Calculated properties

crystal & system & functional & remark & Bader charge on Co in the ground state [e] & Bader charge on core-ionised Co, counting the hole's positive charge [e] & m$_{spin}$ at the Co site (ground state) [μB] & Co atomic spin moment (core-hole state) [μB] \\
\hline
bare Co(0001) surface & surface Co atom (bonded to 9 Co, and to 2 Si of the adsorbate; 0.1 Å above the adsorbate-free surface's top heavy atom) beside intact adsorbed Si2H6, coverage 1.19 per nm² & r2SCAN on r2SCAN+rVV10 geometries & partly dissociated, with a bond stretched by over 18%; at best metastable, as a reacted form is lower & -0.36 & -0.33 & 1.33 & 0.26 \\